Calculated properties

We ran r²SCAN on Y3Zn8 in Immm, No. 71 and found that its PDOS(EF) of yttrium 4d orbitals per eV per atom of Y is 1.21 and its PDOS(EF) of zinc 3d orbitals per eV per atom of Zn is 0.011.
We ran r²SCAN on ScCoAl in P-62m, No. 189 and found that its PDOS(EF) of scandium 3d orbitals per eV per atom of Sc is 0.50, its PDOS(EF) of cobalt 3d orbitals per eV per atom of Co is 0.60 and its PDOS(EF) of aluminum 3p orbitals per eV per atom of Al is 0.41.